Calculated properties

| Formula | Space group | Method | Formation energy [eV per atom] |
|---|---|---|---|
| ScHf2Al9 | P4/mmm | r²SCAN | -0.44 |
| Ca₂NiCuN | P4/mmm | r²SCAN | -0.44 |
| Ca₂CuO₂Cl₂ | I4/mmm | r2SCAN+U | -2.37 |
| BaPd2Bi2 | P4/nmm | r2SCAN+rVV10 | -0.70 |
| Ag2Ga3Al4 | C2/m | r²SCAN | 0.06 |
| TaPd₃Au₄ | C2/m | r²SCAN | -0.18 |
| KSrVSe₄ | P2₁/m | r2SCAN+rVV10 | -1.41 |
| K6Co2O5 | P42/mnm | r2SCAN+U | -1.36 |
| Sr₂CuSi₃ | Fmmm | r²SCAN | -0.55 |
| La2Pd4As3Te | P-4m2 | r²SCAN | -0.94 |
| Sc₄RhAu₃ | Pmmm | r²SCAN | -0.88 |
| Li₄DyTm₃S₈ | R3̄m | r²SCAN | -2.14 |